Simulation summary

According to r²SCAN, Sc2In3AlN6 [C2/m] has a calculated bandgap energy of 2.1 eV.
According to PBE+D3(BJ), a nanosheet of ordered FeS0.5Se0.5 [P4mm] (5L) (remark: doubtful) has a workfunction of 4.8 eV.